Calculated properties

Compound, Space group, System, Method, Mean atomic volume [Å³ per atom]
Al1 In1 P1 Sb1, "Pmm2, #25", (001) in-plane biaxial strain of -1%, SevenNet-l3i5+D3(BJ) (machine-learned potential), 26.8
Mg5InSi, P4/mmm, -, SevenNet-0 (machine-learned potential), 22.4
strontium cadmium silicide (SrCdSi), "P63/mmc, #194", -, optPBE-vdW, 27.0
Ca4 Cl5 Sb1, "Immm, #71", -, BLYP, 30.4
V4CrFe intermetallic, "P4/mmm, #123", (001) in-plane biaxial strain of +1%, HSE06, 12.2
CH5NO2, Pc, -, rVV10, 8.8
scandium indium gold oxide (ScIn2AuO6), "P-1, #2", -, r2SCAN, 12.1
As1 Ba1 Br2 Sb1 Sr3, "Pm, #6", -, r2SCAN, 36.6
zinc hafnium oxide (ZnHfO3), "R-3, #148", -, r2SCAN, 11.5
Al3 As2 P1, "Imm2, #44", -, PBEsol+D3(BJ), 21.8
ordered Hf1.5Zr0.5Sn, "P-4m2, #115", -, PBEsol, 21.8
ordered Zr4Al0.5In0.5, "P4/m, #83", -, PET-OMat-S (machine-learned potential), 22.2